{"formula": "the gas-phase insertion HfI4 + SiHCl → Hf(SiHClI)I3", "xc": "ωB97X-D3(BJ)", "remark": "the bond is only partly broken in the product", "ΔSr(T = 298 K, P = 1 bar) [J/(mol K)]": -150.0, "zero-point vibrational energy contribution to the heat of reaction [kJ mol⁻¹]": 8.8}
{"formula": "protonolysis reaction ZrF4 + (CH3)2NNH2 → Zr(CH3N(CH3)NH)F3 + HF in the gas phase", "xc": "ωB97X-D3(BJ)", "ΔSr(T = 298 K, P = 1 bar) [J/(mol K)]": -21.4, "zero-point vibrational energy contribution to the heat of reaction [kJ mol⁻¹]": -9.0}
{"formula": "RhCl2I + HI → RhClI2 + HCl (gas-phase protonolysis)", "xc": "ωB97X-D3(BJ)", "remark": "a ground state's spin is unsure", "ΔSr(T = 298 K, P = 1 bar) [J/(mol K)]": -11.4, "zero-point vibrational energy contribution to the heat of reaction [kJ mol⁻¹]": 2.9}
{"formula": "the gas-phase protolysis Si(CH3)3(NH2) + NH3 → Si(CH3)2(NH2)2 + CH4", "xc": "ωB97X-D3(BJ)", "ΔSr(T = 298 K, P = 1 bar) [J/(mol K)]": -11.7, "zero-point vibrational energy contribution to the heat of reaction [kJ mol⁻¹]": 0.1}
{"formula": "PtH(CH3)(CO)2 + H2 → PtH2(CO)2 + CH4 (gas-phase protonolysis)", "xc": "ωB97X-D3(BJ)", "ΔSr(T = 298 K, P = 1 bar) [J/(mol K)]": 13.3, "zero-point vibrational energy contribution to the heat of reaction [kJ mol⁻¹]": 14.3}
{"formula": "gas-phase ligand exchange Mo(CH2CHCH2)Cp(CO)2 + BCl3 → MoCpCl(CO)2 + BCl2CH2CHCH2", "xc": "ωB97X-D3(BJ)", "ΔSr(T = 298 K, P = 1 bar) [J/(mol K)]": 54.6, "zero-point vibrational energy contribution to the heat of reaction [kJ mol⁻¹]": -5.0}
{"formula": "the gas-phase ligand exchange Ta(CH3)3Cl2 + AlCl3 → Ta(CH3)2Cl3 + Al(CH3)Cl2", "xc": "ωB97X-D3(BJ)", "ΔSr(T = 298 K, P = 1 bar) [J/(mol K)]": 17.2, "zero-point vibrational energy contribution to the heat of reaction [kJ mol⁻¹]": 1.9}
{"formula": "gas-phase protolysis Ni(EtCp)2 + N2H4 → Ni(NH2NH)(EtCp) + EtCpH", "case": "EtCpH: 1-ethylcyclopentadiene", "xc": "ωB97X-D3(BJ)", "ΔSr(T = 298 K, P = 1 bar) [J/(mol K)]": 6.3, "zero-point vibrational energy contribution to the heat of reaction [kJ mol⁻¹]": 0.9}
{"formula": "reaction RhCl(PF3)2(g) + SiHCl3(g) → Rh(SiCl3)(PF3)2(g) + HCl(g)", "xc": "ωB97X-D3(BJ)", "remark": "an atom bridges the metal and another atom in the product", "ΔSr(T = 298 K, P = 1 bar) [J/(mol K)]": -22.6, "zero-point vibrational energy contribution to the heat of reaction [kJ mol⁻¹]": -7.8}
{"formula": "vapor-phase ligand metathesis of SiH2(CH3)2 with BH3 giving SiH3CH3 and BH2CH3", "xc": "ωB97X-D3(BJ)", "ΔSr(T = 298 K, P = 1 bar) [J/(mol K)]": 18.0, "zero-point vibrational energy contribution to the heat of reaction [kJ mol⁻¹]": 1.1}
{"formula": "gas-phase reaction of Ir(cod)Cp with HCOOH giving Ir(HCOO)(cod) and cyclopentadiene", "case": "cod: 1,5-cyclooctadiene", "xc": "ωB97X-D3(BJ)", "ΔSr(T = 298 K, P = 1 bar) [J/(mol K)]": 4.1, "zero-point vibrational energy contribution to the heat of reaction [kJ mol⁻¹]": -3.4}
{"formula": "gas-phase insertion ScCp2Cl + SiF2 → Sc(SiClF2)Cp2", "xc": "ωB97X-D3(BJ)", "remark": "the bond is only partly broken in the product", "ΔSr(T = 298 K, P = 1 bar) [J/(mol K)]": -179.9, "zero-point vibrational energy contribution to the heat of reaction [kJ mol⁻¹]": 6.9}
{"formula": "the gas-phase abstraction Si(CH3)4 + CH3 → Si(CH2)(CH3)3 + CH4", "xc": "ωB97X-D3(BJ)", "ΔSr(T = 298 K, P = 1 bar) [J/(mol K)]": 23.7, "zero-point vibrational energy contribution to the heat of reaction [kJ mol⁻¹]": 3.5}
{"formula": "vapor-phase SiCl2 insertion into a bond of CuI producing Cu(SiCl2I)", "xc": "ωB97X-D3(BJ)", "ΔSr(T = 298 K, P = 1 bar) [J/(mol K)]": -149.7, "zero-point vibrational energy contribution to the heat of reaction [kJ mol⁻¹]": 5.2}
{"formula": "the gas-phase protolysis MoBr4 + CH3OH → Mo(CH3O)Br3 + HBr", "xc": "ωB97X-D3(BJ)", "ΔSr(T = 298 K, P = 1 bar) [J/(mol K)]": 12.1, "zero-point vibrational energy contribution to the heat of reaction [kJ mol⁻¹]": -11.4}
{"formula": "gas-phase reaction SrCp2 + NH3 → SrCp(NH2) + CpH", "xc": "PBE0-D3(BJ)", "remark": "not checked against measurements", "reaction entropy change at 298 K, 1 bar [J/(mol K)]": 52}